DFT results

Compound	Case	Theory	Total intrinsic atomic orbital (IAO) charge on the outer waters [e]
[Zr(NO3)(OH)(H2O)5]²⁺ in aqueous solution	dodecahedral, singlet, ligand bound by 2 O; ligand, in any protonation state: nitrate	ωB97M-V/SMD//B3LYP-D4 with 12 explicit outer waters	0.72